Computed values

formula & space group & case & theory & theoretical VBM–CBM gap [eV] \\
\hline
TiIr2Ga & I4/mmm & - & HSE06 & 0.00 \\
W4Mo4Cr & Fmmm & (100) surface, 8.8 Å film & HSE12s & 0.00 \\